Relaxed structures from a DFT study of an ordered monolayer of the alcohol C10H5F17O (R-OH → RO* + H*, R = 1H,1H,2H,2H-perfluorodecyl, H* on a surface anion) on bare tetragonal SrTiO3(001), SrO-ended

They can include metastable forms, forms that only their symmetry keeps from distorting, and reference structures, such as a clean host or a free molecule. Many lattices were held, and may come from another functional. Learned potentials proposed many of the starting structures, and made any amorphous part.

A slab (10 C, 17 F, 5 H, 15 O, 6 Sr and 4 Ti atoms), relaxed in rev-vdW-DF2 with the first 10 atoms held:
57
Lattice="5.5023 0 0 0 5.5023 0 0 0 42" pbc="T T F"
O 5.495 0.001 1
O 2.754 2.752 1
Sr 2.751 0.003 1.193
Sr 5.499 2.754 1.193
Ti 5.501 0.002 2.918
O 1.31 1.441 2.95
Ti 2.749 2.753 2.918
O 4.061 1.313 2.957
O 4.188 4.064 2.958
O 1.437 4.192 2.951
O 0.044 5.45 4.932
Sr 0.014 2.767 4.958
O 2.683 2.808 4.955
Sr 2.749 5.497 4.976
O 4.204 1.483 6.765
Ti 2.766 2.72 6.843
O 1.471 1.303 6.947
Ti 5.483 0.002 7.016
O 4.03 4.195 6.953
O 1.322 4.034 7.087
O 5.341 0.169 8.84
Sr 0.006 2.736 8.817
Sr 2.712 5.449 8.873
O 3.015 2.472 9.01
H 2.524 2.891 9.785
O 1.538 3.927 10.475
H 0.113 5.004 11.53
C 0.726 4.078 11.598
H 5.49 3.237 11.7
F 3.078 0.301 12.306
H 2.298 3.311 12.875
C 1.508 4.077 12.922
F 1.19 0.906 13.296
C 2.143 5.406 13.259
H 0.836 3.82 13.756
F 4.283 1.746 14.4
F 3.934 4.508 14.516
C 2.864 5.359 14.651
C 3.379 1.197 15.267
F 2.315 2.041 15.4
F 1.981 4.815 15.545
F 5.491 2.938 16.51
F 5.122 0.212 16.569
C 4.051 1.049 16.686
C 4.551 2.388 17.331
F 3.489 3.237 17.436
F 3.137 0.499 17.535
F 1.138 4.115 18.622
F 0.753 1.389 18.679
C 5.184 2.229 18.764
C 0.174 3.565 19.411
F 4.624 4.429 19.513
F 4.253 1.688 19.603
C 0.781 3.427 20.848
F 1.846 2.598 20.856
F 1.188 4.655 21.249
F 5.366 2.972 21.728

A slab (10 C, 17 F, 5 H, 15 O, 6 Sr and 4 Ti atoms), relaxed in rev-vdW-DF2 with the first 10 atoms held:
57
Lattice="5.5023 0 0 0 5.5023 0 0 0 42" pbc="T T F"
O 5.495 0.001 1
O 2.754 2.752 1
Sr 2.751 0.003 1.193
Sr 5.499 2.754 1.193
Ti 5.501 0.002 2.918
O 1.31 1.441 2.95
Ti 2.749 2.753 2.918
O 4.061 1.313 2.957
O 4.188 4.064 2.958
O 1.437 4.192 2.951
O 5.45 5.461 4.932
O 2.802 2.815 4.956
Sr 5.495 2.753 4.971
Sr 2.764 5.487 4.964
O 1.473 1.305 6.77
Ti 2.721 2.733 6.845
O 4.19 1.469 6.949
O 1.305 4.037 6.944
Ti 0.004 0.017 7.017
O 4.034 4.179 7.087
O 0.161 0.161 8.843
Sr 5.455 2.784 8.835
Sr 2.748 5.487 8.849
O 2.471 2.487 9.005
H 2.909 2.94 9.794
O 3.921 3.936 10.485
H 5.397 4.838 11.638
C 4.357 4.44 11.714
H 3.733 5.293 12.059
F 2.47 2.011 12.34
H 4.982 2.516 12.541
C 4.384 3.395 12.839
C 3.013 2.9 13.261
F 2.115 3.946 13.36
H 4.868 3.841 13.722
F 1.148 0.787 14.427
F 3.899 1.094 14.506
C 3.067 2.178 14.65
C 1.726 1.682 15.281
F 0.902 2.762 15.421
F 3.633 3.054 15.537
F 0.006 5.055 16.53
F 2.726 5.449 16.587
C 1.881 1.013 16.7
C 0.544 0.505 17.343
F 5.187 1.56 17.433
F 2.423 1.935 17.546
F 4.333 3.914 18.636
F 1.561 4.33 18.71
C 0.704 5.39 18.782
C 4.874 4.883 19.425
F 4.002 0.426 19.527
F 1.226 0.832 19.618
F 0.36 3.221 20.865
C 5.019 4.274 20.861
F 3.796 3.848 21.259
F 5.461 5.196 21.744

A slab (10 C, 17 F, 5 H, 15 O, 6 Sr and 4 Ti atoms), relaxed in rev-vdW-DF2 with the first 10 atoms held:
57
Lattice="5.5023 0 0 0 5.5023 0 0 0 42" pbc="T T F"
O 5.495 0.001 1
O 2.754 2.752 1
Sr 2.751 0.003 1.193
Sr 5.499 2.754 1.193
Ti 5.501 0.002 2.918
O 1.31 1.441 2.95
Ti 2.749 2.753 2.918
O 4.061 1.313 2.957
O 4.188 4.064 2.958
O 1.437 4.192 2.951
O 2.69 2.796 4.933
Sr 0.011 2.768 4.96
O 0.063 5.44 4.954
Sr 2.741 5.502 4.973
Ti 5.472 0.019 6.845
O 4.207 1.433 6.754
O 4.075 4.201 6.938
O 1.419 1.308 6.955
Ti 2.757 2.735 7.012
O 1.305 4.098 7.092
O 2.926 2.582 8.84
Sr 0.006 2.76 8.816
Sr 2.703 5.469 8.855
O 5.214 0.266 8.994
H 0.17 5.278 9.76
O 1.18 4.339 10.47
H 3.002 2.734 11.36
H 0.43 2.684 11.516
C 1.047 3.616 11.657
C 2.428 3.173 12.193
H 0.524 4.197 12.442
H 2.967 4.051 12.582
F 1.819 0.945 12.734
F 4.418 1.119 13.219
C 2.28 2.138 13.284
C 3.584 1.805 14.074
F 1.337 2.551 14.202
F 4.179 2.988 14.406
F 2.705 5.329 15.057
F 5.459 5.271 15.311
C 3.39 0.964 15.386
C 4.71 0.563 16.131
F 2.647 1.701 16.26
F 5.393 1.71 16.399
F 3.702 4.222 17.278
F 0.921 3.917 17.401
C 4.489 5.315 17.497
C 0.308 4.838 18.196
F 1.132 0.413 18.346
F 3.854 0.662 18.355
F 4.734 3.155 19.515
F 1.98 2.7 19.558
C 0.099 4.204 19.615
C 1.394 3.659 20.299
F 2.277 4.658 20.518
F 5.084 5.144 20.459
F 1.046 3.125 21.495

A slab (20 C, 34 F, 10 H, 44 O, 18 Sr and 12 Ti atoms), relaxed in rev-vdW-DF2 with the first 30 atoms held:
138
Lattice="-5.5023 11.0046 0 -5.5023 -5.5023 0 0 0 42" pbc="T T F"
O -5.509 0.001 1
O -0.007 0.001 1
O -8.251 2.752 1
O -2.748 2.752 1
O -5.509 5.503 1
O -8.251 8.255 1
Sr -5.506 -2.748 1.193
Sr -8.254 0.002 1.193
Sr -2.751 0.002 1.193
Sr -5.506 2.754 1.193
Sr -8.254 5.505 1.193
Sr -5.506 8.256 1.193
O -4.192 -4.062 2.95
Ti -2.753 -2.749 2.918
Ti -5.504 0.002 2.918
Ti -0.002 0.002 2.918
O -4.192 1.441 2.95
Ti -8.255 2.753 2.918
Ti -2.753 2.753 2.918
Ti -5.504 5.505 2.918
O -4.192 6.943 2.95
O -6.817 -1.438 2.958
O -4.065 -1.311 2.951
O -6.943 1.313 2.957
O -1.441 1.313 2.957
O -6.817 4.064 2.958
O -9.568 4.192 2.951
O -4.065 4.192 2.951
O -6.943 6.816 2.957
O -6.817 9.567 2.958
O -2.828 -2.667 4.917
O -0.013 0.002 4.911
O -8.256 2.74 4.918
O -5.429 5.421 4.923
Sr -8.254 5.495 4.949
Sr -5.486 8.275 4.919
Sr -5.445 -2.793 4.972
O -5.467 -0.037 5
Sr -2.715 -0.036 4.968
Sr -5.552 2.809 4.974
O -2.809 2.778 5.003
Sr -2.793 5.54 4.97
O -6.754 7.004 6.692
O -1.487 -1.26 6.919
Ti -5.536 0.003 6.886
O -6.762 1.494 6.87
O -1.26 1.499 6.876
Ti -2.752 2.729 6.887
O -9.743 4.01 6.862
O -6.99 4.233 6.899
O -9.518 6.774 6.861
O -4.011 6.754 6.916
O -7.007 -1.256 7.004
Ti -0.003 -0.004 6.953
O -4.019 1.261 7.042
Ti -8.279 2.735 6.963
Ti -5.536 5.522 6.972
Ti -8.23 8.226 6.957
O -4.256 -1.45 7.113
O -4.211 3.997 7.132
Sr -8.278 5.485 8.738
Sr -5.526 8.255 8.736
Sr -2.705 -0.088 8.842
Sr -5.643 2.801 8.836
O -10.935 5.5 8.847
O -5.701 5.712 8.823
O -8.081 8.045 8.81
Sr -5.405 -2.841 8.852
O -8.29 2.776 8.876
Sr -2.887 5.505 8.887
O -5.832 0.275 9.07
O -2.416 2.478 9.072
H -5.365 -0.2 9.814
H -2.947 2.866 9.817
O -4.216 -1.212 10.492
O -4.106 3.895 10.476
H -3.329 -2.924 11.258
F -1.498 -0.118 11.314
H -5.087 5.462 11.424
C -3.901 -2.018 11.578
C -4.823 4.386 11.557
H -5.81 3.865 11.702
F -6.475 8.814 11.91
H -4.812 -2.386 12.106
F -8.181 0.518 12.092
F -7.258 -1.488 12.33
C -1.635 -1.044 12.345
F -9.882 5.596 12.315
C -3.079 -1.309 12.675
H -3.541 -0.334 12.9
C -4.08 4.227 12.891
C -2.706 4.864 12.869
H -3.935 3.161 13.13
F -5.798 0.874 13.422
F -9.857 3.744 13.537
C -10.288 5.037 13.5
H -3.098 -1.913 13.594
C -0.848 -0.458 13.567
F -1.27 0.834 13.736
H -4.672 4.679 13.704
F -7.495 6.279 13.707
C -7.725 -0.234 14.299
F -5.528 -1.107 14.399
F -4.402 -3.836 14.486
C -6.206 0.079 14.458
F -1.203 -1.177 14.682
F -8.437 0.869 14.694
C -9.623 5.846 14.679
F -7.714 4.389 14.849
C -8.064 5.706 14.813
F -3.651 1.298 15.05
F -2.519 4.233 15.149
F -5.516 7.271 15.131
F -6.241 2.102 15.73
C -5.838 0.799 15.81
F -10.182 5.443 15.859
F -5.403 5.246 16.048
C -4.302 0.781 16.135
C -7.497 6.383 16.121
C -5.939 6.499 16.169
F -8.019 7.639 16.244
F -3.898 -0.51 16.325
F -1.597 1.743 16.688
F -6.511 0.189 16.827
F -4.156 2.92 17.198
F -7.894 5.631 17.19
C -3.882 1.6 17.407
F -4.006 7.155 17.373
C -5.354 7.132 17.478
F -5.796 8.398 17.639
C -2.364 1.466 17.782
F -2.112 0.188 18.188
F -4.62 1.159 18.469
F -1.968 3.712 18.564
F -5.688 6.405 18.566
C -1.891 2.417 18.932
F -6.103 -3.375 19.219
F -2.633 2.232 20.047

A slab (20 C, 34 F, 10 H, 44 O, 18 Sr and 12 Ti atoms), relaxed in rev-vdW-DF2 with the first 30 atoms held:
138
Lattice="-5.5023 11.0046 0 -5.5023 -5.5023 0 0 0 42" pbc="T T F"
O -5.509 0.001 1
O -0.007 0.001 1
O -8.251 2.752 1
O -2.748 2.752 1
O -5.509 5.503 1
O -8.251 8.255 1
Sr -5.506 -2.748 1.193
Sr -8.254 0.002 1.193
Sr -2.751 0.002 1.193
Sr -5.506 2.754 1.193
Sr -8.254 5.505 1.193
Sr -5.506 8.256 1.193
O -4.192 -4.062 2.95
Ti -2.753 -2.749 2.918
Ti -5.504 0.002 2.918
Ti -0.002 0.002 2.918
O -4.192 1.441 2.95
Ti -8.255 2.753 2.918
Ti -2.753 2.753 2.918
Ti -5.504 5.505 2.918
O -4.192 6.943 2.95
O -6.817 -1.438 2.958
O -4.065 -1.311 2.951
O -6.943 1.313 2.957
O -1.441 1.313 2.957
O -6.817 4.064 2.958
O -9.568 4.192 2.951
O -4.065 4.192 2.951
O -6.943 6.816 2.957
O -6.817 9.567 2.958
O -2.826 -2.663 4.916
O -0.014 0.001 4.91
O -8.253 2.741 4.917
O -5.426 5.419 4.922
Sr -8.254 5.492 4.948
Sr -5.486 8.274 4.922
Sr -5.447 -2.795 4.971
O -5.469 -0.041 5.002
Sr -2.714 -0.04 4.972
Sr -5.554 2.807 4.974
O -2.808 2.78 5.004
Sr -2.796 5.541 4.971
O -6.768 6.987 6.684
O -1.471 -1.275 6.922
Ti -5.537 0.002 6.885
O -6.774 1.479 6.872
O -1.274 1.484 6.872
Ti -2.756 2.726 6.887
O -9.728 4.024 6.861
O -6.975 4.219 6.899
O -9.53 6.787 6.853
O -4.022 6.767 6.912
O -6.989 -1.273 7.018
Ti -0.005 -0.004 6.952
O -4.032 1.273 7.041
Ti -8.277 2.736 6.963
Ti -5.535 5.523 6.969
Ti -8.231 8.222 6.953
O -4.241 -1.439 7.113
O -4.197 4.009 7.134
Sr -8.277 5.487 8.732
Sr -5.527 8.257 8.73
Sr -5.416 -2.846 8.834
Sr -2.717 -0.104 8.85
Sr -5.632 2.805 8.836
O -10.927 5.513 8.841
O -5.7 5.715 8.819
O -8.076 8.039 8.805
O -8.289 2.773 8.875
Sr -2.884 5.515 8.887
O -5.822 0.283 9.076
O -2.428 2.461 9.081
H -5.372 -0.209 9.818
H -2.947 2.866 9.826
O -4.231 -1.251 10.489
O -4.104 3.913 10.485
H -3.405 -3.019 11.202
F -1.358 -0.612 11.204
H -5.066 5.514 11.398
C -3.945 -2.101 11.549
C -4.817 4.437 11.554
H -5.811 3.934 11.706
H -4.868 -2.451 12.068
F -8.155 0.551 12.072
F -6.541 8.427 12.16
F -7.27 -1.467 12.344
F -9.857 5.401 12.315
C -1.623 -1.334 12.366
C -3.094 -1.443 12.657
H -3.478 -0.425 12.833
C -4.085 4.299 12.898
C -2.7 4.912 12.87
H -3.958 3.238 13.167
F -5.73 0.814 13.38
C -0.858 -0.607 13.52
F -1.261 0.704 13.506
C -10.297 4.875 13.503
H -3.19 -2.009 13.596
F -9.868 3.585 13.588
H -4.674 4.783 13.694
F -7.521 6.103 13.699
C -7.705 -0.17 14.291
F -5.553 -1.149 14.414
C -6.171 0.07 14.44
F -4.45 -3.977 14.453
F -1.263 -1.176 14.702
F -8.365 0.974 14.66
C -9.656 5.712 14.675
C -8.099 5.586 14.825
F -7.751 4.273 14.931
F -3.544 1.095 14.969
F -5.563 7.174 15.069
F -2.549 4.337 15.17
F -6.091 2.131 15.635
C -5.76 0.814 15.768
F -10.213 5.327 15.861
C -4.227 0.705 16.09
F -5.44 5.2 16.086
C -7.54 6.328 16.101
C -5.984 6.454 16.145
F -8.067 7.588 16.158
F -3.931 -0.598 16.366
F -1.512 1.94 16.458
F -6.46 0.285 16.815
F -4.035 2.88 17.079
F -7.938 5.634 17.207
C -3.725 1.571 17.299
F -4.057 7.195 17.305
C -5.404 7.155 17.42
F -5.866 8.42 17.525
C -2.178 1.479 17.556
F -1.827 0.178 17.775
F -4.377 1.146 18.423
F -5.723 6.473 18.541
F -1.951 3.616 18.647
C -1.665 2.304 18.783
F -5.824 -3.344 18.857
F -2.211 1.852 19.934

A slab (20 C, 34 F, 10 H, 44 O, 18 Sr and 12 Ti atoms), relaxed in rev-vdW-DF2 with the first 30 atoms held:
138
Lattice="-5.5023 11.0046 0 -5.5023 -5.5023 0 0 0 42" pbc="T T F"
O -5.509 0.001 1
O -0.007 0.001 1
O -8.251 2.752 1
O -2.748 2.752 1
O -5.509 5.503 1
O -8.251 8.255 1
Sr -5.506 -2.748 1.193
Sr -8.254 0.002 1.193
Sr -2.751 0.002 1.193
Sr -5.506 2.754 1.193
Sr -8.254 5.505 1.193
Sr -5.506 8.256 1.193
O -4.192 -4.062 2.95
Ti -2.753 -2.749 2.918
Ti -5.504 0.002 2.918
Ti -0.002 0.002 2.918
O -4.192 1.441 2.95
Ti -8.255 2.753 2.918
Ti -2.753 2.753 2.918
Ti -5.504 5.505 2.918
O -4.192 6.943 2.95
O -6.817 -1.438 2.958
O -4.065 -1.311 2.951
O -6.943 1.313 2.957
O -1.441 1.313 2.957
O -6.817 4.064 2.958
O -9.568 4.192 2.951
O -4.065 4.192 2.951
O -6.943 6.816 2.957
O -6.817 9.567 2.958
O -5.456 -5.453 4.931
Sr -8.19 -0.004 4.947
O -5.486 -0.01 4.932
Sr -2.756 0.062 4.95
O -8.228 2.785 4.929
O -2.767 2.759 4.932
Sr -5.549 -2.736 4.963
Sr -5.486 2.696 4.957
Sr -8.306 5.464 4.983
O -5.574 5.461 4.963
O -8.301 8.187 4.97
Sr -5.468 8.306 4.958
O -1.505 -1.263 6.795
Ti -5.5 5.506 6.826
O -4.033 6.739 6.812
Ti -2.745 -2.742 6.853
O -7.007 -1.243 6.896
O -4.004 1.253 6.915
O -6.76 1.49 6.909
O -1.256 1.502 6.933
O -9.726 4.033 6.876
Ti -5.503 -5.493 6.993
O -4.246 -1.521 6.97
Ti -5.488 -0.015 7.001
Ti -8.246 2.74 6.969
Ti -2.753 2.769 6.993
O -4.274 4.02 6.956
O -6.767 6.986 6.967
O -6.966 4.246 7.089
O -9.497 6.793 7.116
Sr -5.489 8.269 8.724
Sr -8.225 0.02 8.766
Sr -2.725 0.046 8.77
O -8.412 2.613 8.823
Sr -5.524 2.732 8.801
Sr -5.52 -2.802 8.871
O -5.521 0.011 8.896
O -2.751 2.779 8.879
Sr -8.329 5.373 8.943
O -5.619 10.855 8.852
O -2.482 -2.437 8.982
O -5.245 5.748 9.05
H -8.435 8.067 9.744
H -5.646 5.257 9.82
O -3.897 -3.861 10.512
O -6.699 4.179 10.552
H -8.973 3.044 10.906
H -6.684 2.146 11.072
F -1.17 2.094 11.391
F -3.844 1.372 11.467
C -6.928 3.168 11.476
H -10.783 5.251 11.464
F -2.183 -0.542 11.683
C -8.424 3.135 11.858
C -9.382 6.844 11.873
H -8.477 6.256 12.148
F -3.218 6.272 12.086
F -5.621 7.821 12.175
C -5.099 -5.022 12.27
H -6.315 3.275 12.395
H -8.681 4.081 12.355
H -3.848 -3.255 12.514
C -0.855 1.272 12.483
C -2.106 0.375 12.723
F -5.807 0.558 12.713
C -8.831 1.997 12.749
C -3.493 1.102 12.769
F -4.411 -1.073 13.22
H -10.422 5.447 13.215
F -5.819 5.459 13.175
C -4.795 7.608 13.26
C -4.674 0.258 13.401
F -3.391 2.291 13.426
F -6.234 -3.394 13.57
F -1.902 -0.321 13.879
F -8.024 1.929 13.866
C -5.36 6.385 14.065
F -4.864 8.717 14.064
F -7.364 7.644 14.386
F -8.199 5.157 14.509
F -6.915 -0.827 14.689
F -4.365 5.82 14.808
C -4.946 0.524 14.922
C -6.53 6.778 15.036
F -5.496 1.766 15.052
C -7.381 5.557 15.531
C -5.913 -0.536 15.565
F -3.763 0.497 15.602
F -5.196 -1.674 15.812
F -6.547 4.529 15.852
F -10.444 5.196 16.061
F -6.003 7.4 16.132
F -7.526 0.868 16.626
F -8.796 7.144 16.633
F -9.028 3.616 16.742
C -8.278 5.889 16.777
C -6.568 -0.06 16.904
F -2.596 3.59 16.956
C -9.47 4.889 16.966
C -7.246 -1.202 17.731
F -5.61 0.512 17.696
F -7.497 5.86 17.896
F -6.326 -2.04 18.255
C -10.126 4.921 18.383
F -5.759 9.689 18.356
F -4.934 -4.813 18.73
F -2.443 4.858 18.746
F -9.301 4.398 19.315

A slab (10 C, 17 F, 5 H, 29 O, 12 Sr and 8 Ti atoms), relaxed in rev-vdW-DF2 with the first 20 atoms held:
81
Lattice="5.5023 0 0 0 11.0046 0 0 0 42" pbc="T T F"
O 5.495 0.001 1
O 2.754 2.752 1
O 5.495 5.503 1
O 2.754 8.255 1
Sr 2.751 0.003 1.193
Sr 5.499 2.754 1.193
Sr 2.751 5.505 1.193
Sr 5.499 8.256 1.193
Ti 5.501 0.002 2.918
O 1.31 1.441 2.95
Ti 2.749 2.753 2.918
Ti 5.501 5.505 2.918
O 1.31 6.943 2.95
Ti 2.749 8.256 2.918
O 4.061 1.313 2.957
O 4.188 4.064 2.958
O 1.437 4.192 2.951
O 4.061 6.816 2.957
O 4.188 9.567 2.958
O 1.437 9.694 2.951
O 0.034 5.479 4.925
Sr 2.755 5.559 4.938
O 2.718 8.247 4.917
Sr 0.004 8.252 4.949
O 0.044 0.056 4.951
O 2.704 2.703 4.981
Sr 0.005 2.756 4.954
Sr 2.725 10.964 4.959
O 3.974 9.761 6.83
O 4.289 1.55 6.943
Ti 2.786 2.742 6.861
O 3.964 4.284 6.853
O 1.507 6.745 6.903
O 4.257 7.019 6.872
Ti 2.759 8.244 6.938
O 1.24 9.501 6.919
O 1.246 3.962 7
Ti 0.013 5.473 6.976
Ti 5.477 10.978 7.003
O 1.55 1.262 7.14
Sr 2.798 5.548 8.749
Sr 5.497 8.215 8.73
Sr 0.08 2.656 8.854
O 5.457 5.574 8.858
O 2.771 8.249 8.88
O 5.33 10.847 8.871
Sr 2.716 10.867 8.873
O 3.066 3.032 9.018
H 2.657 2.548 9.794
O 1.746 1.474 10.6
F 1.587 4.379 11.214
F 5.055 3.523 11.525
H 0.09 1.123 11.798
F 0.759 6.859 11.769
C 1.183 1.338 11.857
F 4.214 5.982 11.894
F 3.872 8.639 11.972
C 0.749 3.823 12.175
H 1.618 0.494 12.436
C 5.34 6.283 12.607
F 0.356 9.313 12.677
C 1.367 2.58 12.77
H 2.44 2.788 12.925
C 4.675 8.774 13.077
C 0.44 4.959 13.193
F 3.902 10.982 13.276
C 4.936 7.355 13.685
H 0.903 2.388 13.753
F 1.616 5.259 13.828
C 3.941 9.818 14
F 5.053 4.481 14.125
F 2.666 9.387 14.194
F 3.804 6.934 14.317
F 0.433 7.479 14.609
F 0.415 10.274 15.267
F 4.52 1.549 15.389
C 4.567 10.146 15.391
F 2.698 0.512 16.05
C 4.048 0.466 16.047
F 4.292 9.121 16.248
F 4.49 0.515 17.323

A slab (10 C, 17 F, 5 H, 29 O, 12 Sr and 8 Ti atoms), relaxed in rev-vdW-DF2 with the first 20 atoms held:
81
Lattice="5.5023 0 0 0 11.0046 0 0 0 42" pbc="T T F"
O 5.495 0.001 1
O 2.754 2.752 1
O 5.495 5.503 1
O 2.754 8.255 1
Sr 2.751 0.003 1.193
Sr 5.499 2.754 1.193
Sr 2.751 5.505 1.193
Sr 5.499 8.256 1.193
Ti 5.501 0.002 2.918
O 1.31 1.441 2.95
Ti 2.749 2.753 2.918
Ti 5.501 5.505 2.918
O 1.31 6.943 2.95
Ti 2.749 8.256 2.918
O 4.061 1.313 2.957
O 4.188 4.064 2.958
O 1.437 4.192 2.951
O 4.061 6.816 2.957
O 4.188 9.567 2.958
O 1.437 9.694 2.951
O 0.046 0.058 4.949
O 0.036 5.48 4.926
Sr 2.753 5.556 4.937
O 2.715 8.243 4.916
Sr 0.003 8.253 4.948
O 2.704 2.705 4.982
Sr 0.004 2.756 4.955
Sr 2.724 10.966 4.957
O 3.975 9.758 6.817
O 4.287 1.552 6.946
Ti 2.784 2.743 6.865
O 3.964 4.288 6.85
O 1.506 6.747 6.904
O 4.258 7.019 6.869
Ti 2.759 8.24 6.932
O 1.244 9.505 6.919
O 1.244 3.965 6.999
Ti 0.01 5.472 6.974
Ti 5.475 10.979 7.004
O 1.548 1.268 7.144
Sr 5.495 8.21 8.722
Sr 2.795 5.552 8.753
Sr 0.074 2.673 8.861
O 5.458 5.571 8.862
O 2.779 8.246 8.878
O 5.318 10.832 8.865
Sr 2.715 10.851 8.855
O 3.07 3.049 9.015
H 2.655 2.537 9.771
O 1.717 1.473 10.533
F 1.67 4.414 11.285
F 5.187 3.514 11.73
C 1.304 1.291 11.842
H 0.209 1.084 11.907
F 0.971 6.877 12.216
H 1.797 0.42 12.333
C 0.937 3.776 12.282
F 4.439 5.993 12.375
C 1.619 2.507 12.745
H 2.704 2.705 12.747
F 4.137 8.671 12.891
C 0.109 6.201 13.042
C 0.745 4.818 13.421
F 0.688 9.197 13.547
F 3.804 0.303 13.818
H 1.307 2.3 13.781
C 5.02 8.614 13.934
F 1.987 5.043 13.955
C 5.306 7.111 14.289
F 5.451 4.253 14.388
F 0.254 0.387 14.879
F 4.214 6.61 14.938
C 4.46 10.978 14.97
F 0.875 7.078 15.134
C 4.415 9.425 15.142
F 3.111 9.054 15.299
F 3.9 2.109 15.819
C 3.823 0.796 16.139
F 2.526 0.475 16.328
F 5.106 9.11 16.279
F 4.499 0.591 17.29

A slab (10 C, 17 F, 5 H, 29 O, 12 Sr and 8 Ti atoms), relaxed in rev-vdW-DF2 with the first 20 atoms held:
81
Lattice="5.5023 0 0 0 11.0046 0 0 0 42" pbc="T T F"
O 5.495 0.001 1
O 2.754 2.752 1
O 5.495 5.503 1
O 2.754 8.255 1
Sr 2.751 0.003 1.193
Sr 5.499 2.754 1.193
Sr 2.751 5.505 1.193
Sr 5.499 8.256 1.193
Ti 5.501 0.002 2.918
O 1.31 1.441 2.95
Ti 2.749 2.753 2.918
Ti 5.501 5.505 2.918
O 1.31 6.943 2.95
Ti 2.749 8.256 2.918
O 4.061 1.313 2.957
O 4.188 4.064 2.958
O 1.437 4.192 2.951
O 4.061 6.816 2.957
O 4.188 9.567 2.958
O 1.437 9.694 2.951
O 5.473 0.015 4.914
Sr 0.006 2.7 4.941
O 2.775 2.784 4.93
O 2.792 8.194 4.945
Sr 2.756 0.002 4.953
Sr 2.755 5.498 4.951
O 5.46 5.544 4.985
Sr 5.472 8.293 4.957
O 1.218 9.5 6.808
Ti 0.011 0.006 6.934
O 1.513 1.243 6.879
O 4.259 1.511 6.894
O 1.215 3.97 6.88
Ti 0.03 5.512 6.863
O 1.54 6.686 6.938
O 3.988 9.758 6.933
Ti 2.766 2.777 6.978
O 3.998 4.293 6.994
Ti 2.717 8.277 7.004
O 4.308 6.991 7.155
Sr 2.745 0.038 8.745
Sr 0.047 2.689 8.739
Sr 2.817 5.587 8.843
O 2.525 8.396 8.843
O 0.047 0.021 8.864
O 2.744 2.695 8.881
Sr 5.45 8.427 8.894
O 0.296 5.191 9.079
H 5.363 5.737 9.801
O 4.423 6.836 10.546
F 3.831 9.812 11.116
H 2.739 6.566 11.75
C 3.846 6.742 11.8
F 1.971 8.887 11.944
F 3.499 1.343 12.097
F 1.465 0.47 12.194
C 3.278 9.206 12.253
H 4.254 5.891 12.39
F 1.06 3.145 12.728
C 4.068 7.993 12.681
H 5.136 8.263 12.675
C 2.608 0.69 12.91
F 3.119 3.704 13.333
C 3.236 10.321 13.34
F 0.883 5.848 13.636
H 3.783 7.774 13.724
F 4.522 10.556 13.748
C 1.964 3.113 13.753
C 2.269 1.621 14.128
F 2.525 9.839 14.412
F 1.174 1.126 14.775
C 1.479 5.481 14.809
F 2.795 5.836 14.769
F 3.339 1.606 14.979
C 1.365 3.932 14.963
F 0.045 3.611 15.087
F 0.958 7.636 15.629
C 0.842 6.328 15.96
F 2.013 3.581 16.114
F 5.037 6.043 16.132
F 1.493 6.116 17.124
